First-principles data

Calculations on the second transition state in the aqueous cleavage of the Si-O bond of Si(OH)2-O in the ring Si(OH)2O(SiH2O)2 (a cluster model of strained SiO2) by HF2⁻ with NH4⁺ (3 further explicit waters, etchant at 1 mol/L, its parts already together, associative path; at this point: Si-O breaks and 2 H transfers) with ωB97M-V/SMD//B3LYP-D4 yield a Si-O Wiberg bond order (bond to the leaving group) of 0.24, an IAO charge on the central Si atom of 1.94 e and a charge of the departing O atom in the intrinsic atomic orbital basis of -1.00 e.

With r2SCAN+rVV10, we obtain for polar orthorhombic (Pca21) HfO2 with La on 6.25% of the cation sites and Ta on 6.25% of the cation sites ((001) film at 0% biaxial strain, one quasi-random Hf28La2Ta2O64 cell, uniform polarization reversal through the tetragonal structure) (remark: this method missed its lab check; the tetragonal structure is distorted; real films switch at far lower fields) a forward intrinsic coercive field (maximum-slope estimate from the switching path) of 13.5 MV/cm and a theoretical intrinsic coercivity from the steepest slope of the polarization-reversal path, backward of 15.2 MV/cm.

With r2SCAN+rVV10//rev-vdW-DF2, we obtain for the reaction Ni(acac)2(g) + 6 HCOOH(g) → Ni(s) + 16 CO(g) + 13 H2(g) (acac: acetylacetonate) (remark: this method missed its lab check, putting depositions too far uphill) an electronic reaction energy ΔE_r of 23.20 eV, a reaction free energy ΔG(T = 200 °C, p_i = 1 bar for each gas) of 5.00 eV, a reaction free energy ΔG(T = 300 °C, p_i = 1 bar for each gas) of 1.94 eV and a reaction free energy ΔG(T = 400 °C, p_i = 1 bar for each gas) of -1.14 eV.

With harmonic transition-state theory on rev-vdW-DF2, we obtain for the surface reaction CH3CHCH2* → CH2CHCH2* + H* over θ-CuAl2(101) (Al/Cu termination) (remark: this method missed its lab check on barriers; the surface itself rearranges) a log10(k_rev/s⁻¹) at 300 °C, per site at unit coverages of 7.5.

With DFT-r2SCAN, we obtain for a nearest-neighbor O(P)–H(i) pair in zinc-blende GaP (#216) (charge 0, C3v symmetry, local vibrational mode: the 2nd highest of 4, shared by the defect's O and H, 2-fold degenerate) (remark: the cell may be too small) a fraction of the mode's kinetic energy localized on the defect's H atom of 0.54, a fraction of the mode's kinetic energy localized on the defect's O atom of 0.24, a fraction of the mode's kinetic energy on a nearby P atom (largest contribution among 3 such atoms) of 0.05, a modal KE fraction (nearby P, 2nd highest value of 3) of 0.05 and a squared amplitude of the normalized mass-weighted eigenvector on a nearby P atom (3rd largest value among 3 such atoms) of 0.05.

Calculations on a C atom (bonded to 4 Si at 1.86 to 2.00 Å; 2.8 Å from the defect's centre; 1.3 Å into the 4H-SiC from the interface at the Si face (0001) of 4H-SiC) at interstitial H (charge -1; 1.5 Å into the amorphous SiO2 from the interface at the Si face (0001) of 4H-SiC) in a stack of nitrided SiO2 on the polar faces of 4H-SiC with r2SCAN ΔSCF on HSE06 geometries (remark: atoms' shifts narrowly missed their lab check; one small model of the interface; includes a wider rearrangement of the stack; atoms move off their sites) yield an E_B(C 1s, with defect) − E_B(C 1s, same atom without defect) of 0.49 eV.

Calculations on an O atom (bonded to 3 Ga at 1.83 to 1.94 Å) in amorphous InGaZnO_x (In/Ga/Zn molar ratio 1/4/1) (no defects, quench #3) with LAK on r2SCAN geometries (remark: such values missed their lab check; a learned potential made the glass) yield a C_Q(¹⁷O) of 4.23 MHz.

Calculations on (Na, Sc) co-doped layered hexagonal ZnO with 8.33% Na and 8.33% Sc on the cation sites, layers held flat (relaxed lattice parameters and positions (zero stress), one Zn40Na4Sc4O48 SQS, no configurational averaging) with DFT-PBEsol (remark: not checked against measurements) yield a total energy relative to the wurtzite structure of 64.0 meV per formula unit.

Calculations on one Ir atom filling a single Si vacancy in the uppermost plane of the Ni/Si-terminated NiSi (010) facet (lattice parameters b < a < c) with rev-vdW-DF2 (remark: a host atom moved far off its site) yield an Ir height above the topmost atoms of the clean surface of 0.29 Å, an off-site displacement of Ir of 0.63 Å, a distance from the iridium atom to its nearest silicon neighbor of 2.36 Å, a distance from the iridium atom to its nearest nickel neighbor of 2.52 Å, a Bader charge of the iridium atom of -0.88 e and a maximum host-atom displacement Δr_max of 1.21 Å.

Calculations on Al2O3 (amorphous, initially bare) after O → S substitution at 0.9 nm⁻² (simulation cell with a 1.11 nm² cross-section parallel to the surface) with HSE06//r2SCAN+rVV10 (remark: one patch of a glass that a learned potential made) yield a shift of the vacuum level from the unmodified surface, relative to the potential deep in the slab of 0.21 eV.

With DFT-r2SCAN, we obtain for cleavage through a sheet of As on Si sites in the (111) plane of Si (Fd-3m) (7.8 As per nm² or 1 per primitive cell of the plane, neutral cell, cut between atomic planes 2.36 Å apart, with As in the crystal before cleaving) (remark: the guests' form in the crystal is probably only metastable) a net Bader charge of arsenic of -1.06 e, a nearest As–Si separation of 2.39 Å and an elongation along the sheet normal of 0.03 Å.

With optB88-vdW on rev-vdW-DF2 geometries, we obtain for an ordered monolayer of the alkene C12H7F17 (C-H* + R-CH=CH2 → C-CH2CH2R*, R = 1H,1H,2H,2H-perfluorodecyl) on H-terminated (111) face of diamond, one H on every top C atom (grafting density 3.65 molecules/nm², 2 per simulation cell) (remark: not checked against measurements) an energy change per molecule on reaction of the gas with the uncoated surface (negative if energy is released) of -1.41 eV.

Calculations on a nearest-neighbor Hf(Ge)–P(Ge) pair in quartz-type GeO2 (charge +1, C1 symmetry, local vibrational mode: the 6th highest of 9, in a phonon gap) with DFT-r2SCAN yield a fraction of the mode's kinetic energy on an O atom 1.55 Å from the defect's P (larger fraction of 2 such atoms) of 0.29, a fraction of the mode's kinetic energy localized on the defect's P atom of 0.26, a kinetic energy distribution (KED) fraction for the more weakly contributing of 2 O atoms located 1.55 Å from the defect P of 0.20, a normalized kinetic energy distribution (KED) weight in the mode for a neighboring O atom 1.53 Å away from the defect's P of 0.06, a normalised kinetic energy distribution (KED) weight of the Ge atom contributing more to the mode out of 2 nearby of 0.06 and a normalized kinetic energy distribution (KED) weight in the mode for a neighboring O atom 1.52 Å away from the defect's P of 0.05.

Calculations on WC (P-6m2) (WC-type structure, in uniaxial strain normal to (0001), lateral lattice held) with DFT-r2SCAN yield a dilatation at 1.2% applied strain in tension of 1.2 %, a dilatation at 3% applied strain in tension of 3.0 %, a dilatation at 6% applied strain in tension of 6.0 %, a dilatation at 9% applied strain in tension of 9.0 % and a dilatation at 12% applied strain in tension of 12.0 %.

Calculations on the reaction I* + H* → HI(g) (recombinative desorption) at facing atoms of two dimer rows (Ge-I and Sn-H) on otherwise H-passivated Ge(001)-2×1 surface (cell cross-section 2.56 nm² parallel to the surface) with HSE06-D3(BJ)//r2SCAN+rVV10 (remark: not checked against measurements; its electronic state is in doubt) yield a reaction energy with products at infinite separation of 2.53 eV and a desorption energy of the volatile product of 0.40 eV.

With PBEsol ΔSCF on r2SCAN+rVV10 geometries, we obtain for an O atom (bonded to C and Al) of intact adsorbed Al(OMe)3 on uncovered (111) face of copper (coverage = 1.14/nm2) (remark: its lab check passed, but had no case like this) an O 1s binding energy (referenced to the Fermi level, calibrated to one measured line) of 530.89 eV.

With HSE06 at r2SCAN's lattice, we obtain for In on Sn's site next to N on O's site in rutile SnO2 (P42/mnm) (charge +4, C1 symmetry, local vibrational mode: the 3rd highest of 4) (remark: its lab check passed, but had no case like this; may lie within the host's longitudinal optical band) a harmonic vibrational frequency of 840 cm^-1.

With DFT-r2SCAN, we obtain for polar orthorhombic (Pca21) ZrO2 with Ce on 6.25% of the cation sites ((111) thin film, in-plane biaxial strain +1%, one Zr30Ce2O64 quasirandom supercell, homogeneous ferroelectric switching along the polar/spacer layer-exchange path) (remark: not checked against measurements) an activation barrier for ferroelectric switching of 28.0 meV per formula unit, an end-point energy difference of the switching path (final minus initial) at fixed dopant arrangement of 0.0 meV per formula unit and a half of the polarisation reversal 2P_s along the c-axis of 46.1 μC cm⁻².

With TASK on r2SCAN+rVV10 geometries, we obtain for a polar Pca2_1 Hf0.5Zr0.5O2(001) slab between the Ta faces of two TaN(111) electrodes shorted together (8 cation planes thick, ordered alloy, rock-salt TaN strained to fit the film, abrupt single-domain model, polarization counted from cubic fluorite, with 1 O added for each outermost cation at its top interface, polarized toward the top interface) (remark: not checked against measurements; an electrode reconstructed; an electrode reconstructed in the reference capacitor) an n-type Schottky barrier shift at the top interface with respect to the stoichiometric case of -1.37 eV.

With DD-RSH-CAM, we obtain for P(Ta) in ferroelectric LiTaO3 (remark: the carriers may be the host's own; a charge may not be stable) a maximum stable charge state of 4 e.

Calculations on a nearest-neighbor Fe(Ga)–N(O) pair in β-Ga2O3 (#12) (charge +1, spin 5/2, on the Ga site with 6 O at a mean 2.00 Å and the O site with 3 Ga at a mean 1.87 Å, about Cs symmetry, nucleus: Ga with 6 O at 1.93 to 2.07 Å, 3.07 Å from the atom with the most spin, mean of 2 alike) with PBEsol on HSE06 geometries yield a ⁶⁹Ga quadrupole coupling constant of 9.67 MHz and a Voronoi atomic spin population ρ of 0.005 electrons.

With rev-vdW-DF2//r2SCAN+rVV10, we obtain for the reaction O-H* + SiH3(NiPr2) → O-SiH3* + HNiPr2 (first ligand exchange) on hydroxylated MgO(111), with 13.1 bridging OH per nm² (calculated in a cell of 0.91 square nanometers) (remark: not checked against measurements) a reactant adsorption energy (negative if bound) of -0.48 eV, a reaction energy from separated reactants to separated products of -1.12 eV, a reaction energy from isolated reactants to adsorbed products (before desorption) of -1.54 eV and an energy of desorption of the volatile reaction product of 0.42 eV.

Calculations on Re(Al) in wurtzite AlN (#186) (total spin moment of 2 μB in the +2 charge state and 1 μB in the +1 charge state) with HISS yield a mass-weighted atomic displacement between the relaxed +2 and +1 charge states of 2.19 amu^½ Å and a ΔR_max between charge states +2 and +1 of 0.14 Å.

With TASK, we obtain for near-interface C_O in an a-SiO2/a-InGaZnO4 stack (6.4 Å into the a-InGaZnO4 from interface 2) (remark: one site in one model; a metastable level in HSE06; includes a wider rearrangement of the stack; an unsure charge correction; the same calculation in HSE06 missed its lab check) an E(+3/+2) − E_V, with E_V of amorphous InGaZnO4 of 1.30 eV.

With r2SCAN on HSE06 geometries, we obtain for a nearest-neighbor Sn(Si)–Cu(i) pair in alpha-quartz SiO2 (#154) (charge +2, spin 1/2, about C1 symmetry, nucleus: O with 1 Si at 1.67 Å, 1 Cu at 1.87 Å and 1 Sn at 2.00 Å, 1.87 Å from the atom with the most spin) (remark: in a test radical the isotropic part was over 25% off the all-electron value) a ¹⁷O isotropic hyperfine coupling constant of -34.5 MHz and an axial component of the ¹⁷O hyperfine tensor, (A∥ − A_iso)/2 of -14.2 MHz.

With transition-state theory on PBEsol, we obtain for a single Mg adatom at a close-packed step of Ta(110) (remark: the same calculation in r2SCAN+rVV10 missed its lab check on barriers) a single-path hop rate of a step-attached adatom along the step foot at 25 °C of 8.3e+09 s⁻¹, a single-path hop rate of a step-attached adatom along the step foot at 100 °C of 2.6e+10 s⁻¹ and a single-path hop rate of a step-attached adatom along the step foot at 250 °C of 9.6e+10 s⁻¹.

Calculations on an O atom (bonded to 1 In, 2 Ga and 1 Zn at 1.88 to 2.13 Å) in amorphous InGaZnO_x (In/Ga/Zn molar ratio 2/3/1) (no defects, quench #5) with LAK on r2SCAN geometries (remark: such values missed their lab check; a learned potential made the glass) yield a C_Q(¹⁷O) of -2.06 MHz.

Calculations on the aqueous In(OH)2(H2O)-OIn(OH)2(H2O) + HF reaction (In–O cleavage, In2O3 cluster model) (microsolvated by 3 extra waters, 1 mol/L etchant, metal binds the entering ligand first) with ωB97M-V/C-PCM//B3LYP-D4 (remark: this method missed its lab check; the change with temperature is unreliable; the metal has fewer neighbors than in many solids, so may react far more easily than its film; the metal may hold too few waters; ωB97M-V's barriers on metals are below measured ones; forms with a further bridge, which can be much lower, were left out) yield a log10 of the Eyring rate constant per bond (s⁻¹) at 80 °C and 1 M etchant of 6.4.

With harmonic transition-state theory on optB88-vdW//rev-vdW-DF2, we obtain for CH4* ⟶ CH3* + H* on a 8.6 nm⁻² CH3-precovered, Al-terminated Al3Ta(110) surface (1.4 nm² of surface per periodic cell) (remark: the same calculation in rev-vdW-DF2 missed its lab check on clean surfaces' barriers; the layer has a lower arrangement that the search missed; the layer rearranges into a higher form than its reference, and a lower one may exist) a base-10 logarithm of the forward reaction rate constant in s⁻¹ at 200 °C of -16.7, a base-10 logarithm of the forward reaction rate constant in s⁻¹ at 300 °C of -12.2, a base-10 logarithm of the forward reaction rate constant in s⁻¹ at 400 °C of -8.9 and a log10 of the reactive sticking coefficient at 300 °C, neglecting site blocking by the layer of -23.2.

With ωB97M-V/C-PCM//B3LYP-D4, we obtain for the reaction of the H2PO4⁻ anion with Si(CH3)2(NH2)–NHSiH3 (model compound for SiCN) that cleaves the Si–N linkage in water (3 additional explicit water molecules, 1 M etchant, associative mechanism) (remark: this method missed its lab check) a ΔG(separated reactants → product complex) at 25 °C of 1.1 kJ mol⁻¹.

With ωB97X-D3(BJ), we obtain for the SiH2I2 + CH3SH → SiH2ISCH3 + HI protolysis transition state in the gas phase (singlet pathway) a length of the Si-I bond being cleaved of 3.05 Å, a Si-I Mayer bond order (breaking bond) of 0.45, a length of the H-S bond being cleaved of 1.43 Å, a H-S Mayer bond order (breaking bond) of 0.72, a length of the forming Si–S bond of 2.22 Å and a MBO of the forming Si–S bond of 0.87.

With r2SCAN ΔSCF, we obtain for an O atom (neighbours Ga at 1.90 Å (which has 5 O), Ga at 1.95 Å (6 O), Zn at 1.97 Å (4 O); 2.69 Å from the defect) at interstitial H (charge -1; as H on metal; nearest metals Ga at 1.5 Å, Zn at 2.0 Å, Ga at 3.0 Å, Ga at 3.3 Å and Ga at 3.3 Å) in amorphous oxide of Ga and Zn in the atomic ratio 5:1 (remark: not checked against measurements; a learned potential made the glass; usually not the lowest form at this charge; includes a lasting rearrangement of the glass; without the cell's charged background, about 0.2 eV higher per unit of positive charge) an E_B(O 1s) − ⟨E_B(O 1s, defect-free film)⟩ of -1.31 eV.